| crystal | case | functional | remark | Em(N_i) along [-101] [eV] | Em(N_i) along [1-21] [eV] |
|---|---|---|---|---|---|
| N diffusion along the coherent interface of Rh(111) with Ru(0001) | matched at 1:1 surface cells, rotated by 0°, Ru strained by -0.6% and -0.6% | RPBE | the same calculation in r2SCAN missed its lab check; an idealized interface | 1.11 | 1.11 |